Within r²SCAN, rhombohedral NaFeO3 (R-3, no. 148) is found to have an enthalpy of formation of -1.50 eV per atom. Within HSE, monoclinic BiOsO4 (P2_1/c, no. 14) is found to have an enthalpy of formation of -1.04 eV per atom. Within r²SCAN+U+rVV10, monoclinic NiF4 (C2/m, no. 12) is found to have an enthalpy of formation of -1.40 eV per atom. Within r²SCAN+D4, ZrSi2S6 (P21/c) is found to have an enthalpy of formation of -1.09 eV per atom. Within r²SCAN, monoclinic ErHfCoSi2 (C2/m, no. 12) (nonmagnetic calculation) is found to have an enthalpy of formation of -0.77 eV per atom. orthorhombic MnSnS2 (Pnma, no. 62) was studied in r²SCAN+rVV10, where its enthalpy of formation equals -0.78 eV per atom. rhombohedral V2Au3P3 (R-3m, no. 166) was studied in r²SCAN+rVV10, where its enthalpy of formation equals -0.39 eV per atom. hexagonal La2Cr2B3 (P6/mmm, no. 191) was studied in r²SCAN, where its enthalpy of formation equals -0.20 eV per atom.